We ran RPBE on C8 Si7 Zr1 (space group P3m1) (remark: doubtful: it includes the strain energy of another functional's geometry) and found that its formation enthalpy is -0.17 eV per atom.